ordered Ba0.5Sr0.5Au (Amm2, #38) / r2SCAN / quadrupole coupling size (Sr): 14.7 MHz / highest NQR line (Sr): 2.44 MHz